Calculated properties

HISS predicts that an N dangling bond (backed by two Si) with added OH near the interface of Si4O5N2 on Si(001) (4.5 Å into the amorphous Si4O5N2 from interface 2) (remark: one site in one model; the site was built around H, so may be tight; a lower structure may be missing; not checked against measurements) has a passivation reaction energy (exothermic negative), exchanging atoms with O₂ and H₂ gas molecules, Fermi level at mid-gap of silicon of -1.77 eV and a H₂O passivation energy E_pass with 1/2 H₂ evolved (E_F = E_v + E_g/2 of Si, exothermic if negative) of 0.98 eV. HSE06 hybrid DFT predicts that an As dangling bond (backed by three Ga) with added OH near the interface of HfO2 on GaAs(110) (1.1 Å deep in GaAs from interface 2, the bottom (110) face of GaAs in contact with HfO₂) (remark: one site in one model; the site was built around H, so may be tight; a lower structure may be missing; the passivant doesn't stay bonded at the defect; the defect moves or rebonds away from this site; its depth differs with its charge; not checked against measurements) has a passivation energy relative to molecular O₂ and H₂, E_F at GaAs mid-gap, negative when exothermic of -3.44 eV and a reaction energy of passivation by H₂O with 1/2 H₂ released (negative if exothermic), E_F at mid-gap of GaAs of -0.82 eV. HSE06 hybrid DFT gives a Ge dangling bond (backed by two Si and one Ge) with added OH near the interface of SiO2 on relaxed Si0.75Ge0.25(001) (0.9 Å into the Si0.75Ge0.25 from interface 1) (remark: one site in one model; the site was built around H, so may be tight; a lower structure may be missing; not checked against measurements) a passivation energy relative to molecular O₂ and H₂, E_F at Si₀.₇₅Ge₀.₂₅ mid-gap, negative when exothermic of -3.45 eV and a reaction energy of passivation by H₂O with 1/2 H₂ released (negative if exothermic), E_F at mid-gap of Si₀.₇₅Ge₀.₂₅ of -0.84 eV. HISS predicts that a Ge dangling bond (backed by three O) with added OH near the interface of nitrided GeO2 on Ge(001) (5.1 Å into the amorphous GeO2 from interface 1) (remark: one site in one model; the site was built around H, so may be tight; a lower structure may be missing; not checked against measurements) has a passivation reaction energy (exothermic negative), exchanging atoms with O₂ and H₂ gas molecules, Fermi level at mid-gap of germanium of -4.34 eV and a H₂O passivation energy E_pass with 1/2 H₂ evolved (E_F = E_v + E_g/2 of Ge, exothermic if negative) of -1.58 eV. r2SCAN meta-GGA gives a Ge dangling bond (backed by three Ge) with added OH near the SiO₂/Ge(001) interface (1.0 Å from interface 2 on the Ge side) (remark: one site in one model; the site was built around H, so may be tight; a lower structure may be missing; its depth differs with its charge; not checked against measurements) a passivation reaction energy (exothermic negative), exchanging atoms with O₂ and H₂ gas molecules, Fermi level at mid-gap of germanium of -2.77 eV and a H₂O passivation energy E_pass with 1/2 H₂ evolved (E_F = E_v + E_g/2 of Ge, exothermic if negative) of -0.29 eV.